Calculated properties

* SrVZnF6 (#149), (11-20) face, 8.1 Å thin film: hybrid DFT (HSE06) calculated E_gap 2.65 eV
* CaCoNiGe2 (#119), (100) face, 4.0 Å thin film: hybrid DFT (HSE06) mean density of states in a window of roughly ±0.2 eV centred on E_F 0.383 states/eV per atom, spin polarisation in the vicinity of the Fermi level -27.71 %, maximum site-projected spin moment 2.013 μ_B
* Au6Ag2In (C2/m), (100) surface, 8.7 Å film: DFT (r2SCAN) surface energy per unit area 0.99 J/m^2
* FeCoSi (#62): hybrid DFT (HSE06) total magnetic moment per atom 1.38 μ_B/atom